| Formula | System | Theory | Remark | Initial-state O 1s binding-energy shift (relative to its element's mean in the defect-free film) [eV] | Initial-state O 1s binding-energy shift (relative to the same atom without the defect) [eV] |
|---|---|---|---|---|---|
| amorphous InGaZnO4 | O atom (bonded to 1 In and 2 Zn; to 1 In and 3 Zn without the defect; 3.26 Å from the defect) at interstitial H (charge +1; as a hydroxyl; nearest metals In at 2.4 Å, In at 2.7 Å, Zn at 2.8 Å, Ga at 2.8 Å and In at 2.9 Å) | r²SCAN | not checked against measurements; a learned potential made the glass; without the cell's charged background, about 0.2 eV higher per unit of positive charge; with the core hole its sign may differ | -0.58 | -0.09 |